Computed values

Calculations on the reaction CH3O3S* + H* → MeSO3H at a full inhibitor layer of methanesulfonic acid (bound by MeSO3H + OH* → CH3SO3* + H2O; 0.7 per nm²) on methyl-functionalized amorphous SiO2 (model of SiOCH) with 2.8 Si-CH3/nm² and 1.4 OH/nm² (simulation cell cross-section 1.45 nm²) with r²SCAN+rVV10 (remark: one patch of a glass that a learned potential made; the saddle may be that of another motion; the slab may have a lower form) yield a H–O separation at the saddle point for the bond that forms of 2.50 Å, an O–Si separation at the saddle point for the bond that forms of 3.70 Å, an O–H separation at the saddle point for the bond that breaks of 0.96 Å, an O–Si separation at the saddle point for the bond that breaks of 2.09 Å, a TS imaginary frequency (lower bound) of 182 cm^-1 and a zero-point energy correction to the activation energy of -0.04 eV.